First-principles data

Sn6Ge8Si3C3 (Pm)
functional: PBEsol
ΔH_mix relative to Sn₃Ge₄Si₃ (R3m) and Sn₃Ge₄C₃ (R3m): 39.99 meV atom⁻¹

ordered Sn₁.₂Ge₁.₆Si₀.₂C (Pm, No. 6)
functional: LDA
ΔH_mix relative to Sn₃Ge₄Si₃ (R3m) and Sn₃Ge₄C₃ (R3m): 59.20 meV atom⁻¹